Simulation summary

Sr4SnS5 (I4/mmm) by DFT-r2SCAN -> electron effective mass 0.19 electron masses